First-principles data

With r2SCAN ΔSCF, we obtain for an In atom (with a share of the trapped electrons; neighbours O at 2.18, 2.24 and 2.40 Å; nearest metal Ga at 2.77 Å; 2.56 Å from the defect) at an O vacancy holding one H (charge -1; as H on metal; the missing O was bonded to 1 In, 1 Ga and 1 Zn; nearest metals Ga at 1.8 Å, Zn at 2.1 Å, In at 2.6 Å, Zn at 2.7 Å and Zn at 3.3 Å) in glassy InGaZnO4 (remark: not checked against measurements; a learned potential made the glass; it may ionize in a larger cell; metals trap two of the electrons, and in HSE06 such forms are almost never as stable as charge +1; includes a lasting rearrangement of the glass; without the cell's charged background, about 0.2 eV higher per unit of positive charge) an In 3d core-level binding energy shift relative to the In average in the defect-free film of -0.25 eV.